First-principles data

compound, space group, method, result
rhombohedral BaMgS2O8, "R-3, no. 148", DD-r²SCANH, calculated widest band gap in the vicinity of the Fermi level 10.55 eV; calculated energy gap between occupied and unoccupied states 10.55 eV
monoclinic CoRuAg3Cu3, "P2/m, no. 10", PBEsol, magnetic moment per atom 0.25 μ_B/atom